Calculated properties

Q: What does ωB97X-D3(BJ) give for the gas-phase reaction MoOF4 + Si(OH)(OSiH3)3 → MoO(OSi(OSiH3)3)F3 + HF (second reactant: a molecular model of a lone silanol; surface modeled: silica)?
A: The internuclear separation of the reacting Mo–F bond in the first reactant is 1.84 Å, the Mayer bond index for the Mo-F bond that reacts in the first reactant is 0.90, the Mo Hirshfeld charge (first reactant) is 1.13 e, the separation between the H and O atoms of the second reactant's reacting bond is 0.96 Å and the MBO of the reacting H–O bond in reactant 2 is 0.93.

Q: What does ωB97X-D3(BJ) give for MoOF$_{4}$ + SiH$_{2}$ → MoO(SiH$_{2}$F)F$_{3}$ (insertion, gas phase)?
A: The separation in the product of the molybdenum and fluorine atoms whose bond was cleaved is 3.48 Å, the residual Mo···F Mayer bond order in the product after cleavage of that bond is 0.00, the r(Mo–Si) for the bond formed in the product is 2.53 Å, the Mayer bond order (MBO) of the newly formed Mo–Si bond in the product is 0.90, the r(Si–F) for the bond formed in the product is 1.60 Å and the Mayer bond order (MBO) of the newly formed Si–F bond in the product is 1.10.

Task: estimate the ωB97X-D3(BJ) result for the reactant-complex minimum on the gas-phase potential energy surface for MoOF$_{4}$ + Si(CH$_{3}$)(OSiH$_{3}$)$_{3}$ → MoO(CH$_{3}$)F$_{3}$ + SiF(OSiH$_{3}$)$_{3}$ (singlet; second reactant: a molecular model of a methyl; surface modeled: a low-k organosilicate).
Answer: scissile Mo–F bond distance 1.86 Å, Mo-F Mayer bond order (bond broken by the reaction) 0.87, scissile Si–C bond distance 1.83 Å, Si-C Mayer bond order (bond broken by the reaction) 1.26, r(Mo–C) for the bond made in the reaction 3.94 Å and Mo-C MBO (bond formed on reaction) 0.00

Q: What does ωB97X-D3(BJ) give for the transition state of the gas-phase reaction MoOF4 + Si(OCH3)(OSiH3)3 → MoO(CH3O)F3 + SiF(OSiH3)3 (singlet path; second reactant: a molecular model of a methoxy group; surface modeled: silica)?
A: The breaking Mo–F bond length is 2.14 Å, the breaking-bond Mo-F MBO is 0.29, the breaking Si–O bond length is 1.87 Å, the breaking-bond Si-O MBO is 0.58, the Mo-O distance (forming bond) is 2.00 Å and the Mayer bond order (MBO) of the Mo–O bond being formed is 0.58.

Q: What does ωB97X-D3(BJ) give for the gas-phase reaction MoOF4 + cyclo[OSiH2OSiH2OSiH2] → MoO(OSiH2OSiH2OSiH2F)F3 (second reactant: a molecular model of a siloxane ring of three Si; surface modeled: silica) (remark: the new group bends back onto the metal, which a surface may not allow)?
A: The separation in the product of the molybdenum and fluorine atoms whose bond was cleaved is 2.54 Å, the residual Mo···F Mayer bond order in the product after cleavage of that bond is 0.15, the r(Mo–O) for the bond formed in the product is 1.84 Å, the Mayer bond order (MBO) of the newly formed Mo–O bond in the product is 0.98, the r(Si–F) for the bond formed in the product is 1.64 Å and the Mayer bond order (MBO) of the newly formed Si–F bond in the product is 0.91.

Q: What does ωB97X-D3(BJ) give for an intermediate in the gas-phase formation of MoH(O)$_{2}$F and AlH$_{2}$F from MoO$_{2}$F$_{2}$ and AlH$_{3}$ via ligand exchange (singlet, both breaking and forming bonds present)?
A: The scissile Mo–F bond distance is 2.13 Å, the Mo-F Mayer bond order (bond broken by the reaction) is 0.29, the scissile Al–H bond distance is 1.76 Å, the Al-H Mayer bond order (bond broken by the reaction) is 0.37, the r(Mo–H) for the bond made in the reaction is 1.83 Å and the Mo-H MBO (bond formed on reaction) is 0.55.

Task: estimate the ωB97X-D3(BJ) result for an intermediate in the gas-phase formation of MoClF$_{5}$ and Al(CH$_{3}$)$_{2}$F from MoF$_{6}$ and Al(CH$_{3}$)$_{2}$Cl via ligand exchange (singlet, both breaking and forming bonds present).
Answer: scissile Mo–F bond distance 2.10 Å, Mo-F Mayer bond order (bond broken by the reaction) 0.43, scissile Al–Cl bond distance 2.31 Å, Al-Cl Mayer bond order (bond broken by the reaction) 0.54, r(Mo–Cl) for the bond made in the reaction 2.55 Å and Mo-Cl MBO (bond formed on reaction) 0.77

Task: estimate the ωB97X-D3(BJ) result for an intermediate in the gas-phase formation of MoOF$_{3}$I and AlFI$_{2}$ from MoOF$_{4}$ and AlI$_{3}$ via ligand exchange (singlet state, off-pathway, with both old and new bonds present).
Answer: scissile Mo–F bond distance 2.06 Å, Mo-F Mayer bond order (bond broken by the reaction) 0.39, scissile Al–I bond distance 2.56 Å, Al-I Mayer bond order (bond broken by the reaction) 0.76, r(Mo–I) for the bond made in the reaction 3.00 Å and Mo-I MBO (bond formed on reaction) 0.61